Computed values

Calculations on Ba₂GaTaO₆ (space group Fm3̄m) with PBEsol yield a K_0 of 169 GPa.